[rev-vdW-DF2] H/Si(100)-(2×1) at 1 ML coverage (one H on each dimerized Si), band of the skeletal bend at CH bonded to two C (the higher in wavenumber of 2 such; one mode per cell) at the reacting site after the step Si-H* + CoCp2 → Si-C5H5* + CoH(C5H5), simulation cell of 1.2 nm² (remark: not checked against measurements; the product may have lower forms): infrared intensity (per cell, field normal to the surface) = 0.2 km/mol
[rev-vdW-DF2] α-cristobalite SiO2(101) slab bearing 4.9 single silanols (≡Si-OH) per square nanometer of surface, band of the N-N stretch of NH2 bonded to N and Ru (mixed with the wag of NH2 bonded to N and Ru; one mode per cell) at the reacting site after the step O-Ru(EtCp)* + N2H4 → O-Ru(NHNH2)* + EtCpH (earlier: Ru(EtCp)(dmpd) binds at O-H and loses dmpd as Hdmpd; dmpd = 2,4-dimethylpentadienyl), simulation cell of 1.6 nm² (remark: not checked against measurements; the product may have lower forms): infrared intensity (per cell, field normal to the surface) = 0.2 km/mol
[r²SCAN+rVV10] β-Si3N4(0001) (NH2: 6.0 nm⁻², NH: 6.0 nm⁻²), band of the N-N stretch of NH2 bonded to N (one mode per cell) at the reacting site after the step N-MoF5* + N2H4 → N-MoF4(NHNH2)* + HF (earlier: MoF6 binds at N-H and loses F as HF; one surface proton had also moved), simulation cell of 1.5 nm² (remark: not checked against measurements; the product may have lower forms): infrared intensity (per cell, field normal to the surface) = 2.0 km/mol
[rev-vdW-DF2] Ru(0001) surface with a (2×2) overlayer of O in hcp hollows at 0.25 ML coverage, band of the symmetric C-H stretch of CH3 bonded to N (6 modes per cell) at the reacting site after the step Hf(NMe2)4 → Hf(NMe2)3* + NMe2*, simulation cell of 1.0 nm² (remark: not checked against measurements; the product may have lower forms): infrared intensity (per cell, field normal to the surface) = 150 km/mol
[DFT (PBEsol)] hydroxylated α-Al2O3(0001), with 15.3 bridging OH per nm², band of the bend of OH bonded to two Al (mixed with the symmetric N-C stretch of CH3 bonded to N; rock of CH3 bonded to N; the higher in wavenumber of 2 such; one mode per cell) at the reacting site after the step O-H* + SiMe2(NMe2)2 → O-SiMe2(NMe2)* + HNMe2, 1.4 nm² cell (remark: not checked against measurements; the product may have lower forms): infrared intensity (per cell, field normal to the surface) = 0.2 km/mol
[rev-vdW-DF2] bare Mo(110), band of the antisymmetric deformation of CH3 bonded to In and Mo (the higher in wavenumber of 2 such; one mode per cell) at the reacting site after the step InMe3 → InMe2* + Me*, 1.1 nm² cell (remark: not checked against measurements; the product may have lower forms): infrared intensity (per cell, field normal to the surface) = 3.2 km/mol